DFT results

baddeleyite (ZrO2), complex formed by niobium substituting for zirconium and silicon substituting for zirconium, charge -1, spin 1, about C1 symmetry, nucleus: Nb with 7 O at 2.15 to 2.30 Å, part of the defect and with the most spin; PBEsol on HSE06 geometries (remark: transition-metal guests' couplings missed their lab check; the orbital term is left out, and may be large); axial ⁹³Nb hyperfine coupling b (A∥ = a + 2b): 25.1 MHz